| crystal | space group | system | functional | remark | result |
|---|---|---|---|---|---|
| zincblende BAs | - | As-As pair (As_B–As_B), in its lowest form at each charge | DD-r²SCAN | not checked against measurements | relaxation volume of the defect with charge +1, electron chemical potential at the VBM 34.0 Å3; relaxation volume of the defect with charge +1, electron chemical potential at the CBM 33.0 Å3; biaxial strain coefficient of the defect formation energy ((001) plane, tensile positive), lowest value over all orientations, charge state +1, Fermi energy at the valence-band edge -531 meV/%; (dE_f/dε_∥)_max over orientations, (001) biaxial strain, tension positive, q = +1, E_F = E_VBM -358 meV/%; strain derivative of the defect formation energy for uniaxial stress along [110] (tensile strain positive), charge state +1, E_F at the VBM, minimum over defect orientations -261 meV/%; maximum strain derivative of the defect formation energy over orientations, uniaxial tension along [110], charge state +1, Fermi level at the VBM -119 meV/% |
| TiSi2 | Cmcm | N trapped at a vacancy of Ti, N next to 3 Si and 1 Ti | r2SCAN | rough, from a coarse k-mesh | relaxation volume ΔV_rel 1.3 Å3 |
| hexagonal GaN | - | Si-Cd pair (Si_Ga–Cd_Ga), in its lowest form at each charge | DD-r²SCAN | not checked against measurements | Ω_rel at q = 0 2.9 Å3; slope of the defect formation energy versus biaxial strain in the (001) plane (tensile positive) for charge state 0 -69 meV/%; dE_f/dε for uniaxial stress ∥ [100] (ε > 0 in tension, q = 0, min. over orientations) -39 meV/%; highest slope of formation energy vs. tensile strain among defect orientations, uniaxial stress along [100], charge 0 -14 meV/% |
| c-BN | - | C-C pair (C_N–C_N), in its lowest form at each charge | r2SCAN | not checked against measurements | relaxation volume of the defect with charge -1, electron chemical potential at the VBM 3.9 Å3; relaxation volume of the defect with charge -1, electron chemical potential at the CBM 3.4 Å3; biaxial strain coefficient of the defect formation energy ((001) plane, tensile positive), lowest value over all orientations, charge state -1, Fermi energy at the valence-band edge -187 meV/%; (dE_f/dε_∥)_max over orientations, (001) biaxial strain, tension positive, q = -1, E_F = E_VBM -81 meV/%; strain derivative of the defect formation energy for uniaxial stress along [110] (tensile strain positive), charge state -1, E_F at the VBM, minimum over defect orientations -94 meV/%; maximum strain derivative of the defect formation energy over orientations, uniaxial tension along [110], charge state -1, Fermi level at the VBM 6 meV/% |